Task: estimate the GGA-PBEsol result for the (10-10) facet of BiCu2Sn [P-3m1] (11.0 Å thin film).
Answer: density of states within about 0.2 eV of the Fermi level 0.335 states/eV per atom

Q: What does r²SCAN give for CrRhPt14 [P4/mmm] (remark: doubtful)?
A: The density of states within about 0.4 eV of the Fermi level is 1.247 states/eV per atom, the spin polarisation near the Fermi level is 17.31 % and the largest spin moment on one atom is 3.093 μB.

Q: What does r²SCAN+D3(BJ)-ATM give for the (010) facet of FO3SeY [P2_1/m] (10.5 Å thin film)?
A: The electron affinity is 2.7 eV.

Q: What does GW (G0W0@r²SCAN) give for Se3TeW2 [P3m1]?
A: The calculated widest gap near the Fermi level is 1.010 eV and the calculated gap between filled and empty levels is 1.010 eV.

Q: What does r²SCAN give for Ga3In2P2Sb3 [Cm]?
A: The volume is 27 Å³ per atom.

Q: What does SCAN+rVV10 give for the (010) facet of H2Rb2Te [C2/c] (8.9 Å thin film) (remark: doubtful: it includes the strain energy of another functional's geometry)?
A: The surface energy is 0.3 J/m².

Task: estimate the GGA-PBEsol result for Ti6WO12 [R-3] (remark: without LO-TO splitting).
Answer: top optical phonon 615 cm⁻¹

Task: estimate the HSE result for HfZrIr4 [F-43m].
Answer: density of states within about 0.4 eV of the Fermi level 0.768 states/eV per atom, shear modulus (Hill average) 143.0 GPa, Young's modulus (Hill average) 366.1 GPa, elastic constant C11 430.8 GPa, elastic constant C12 201.3 GPa and elastic constant C44 165.6 GPa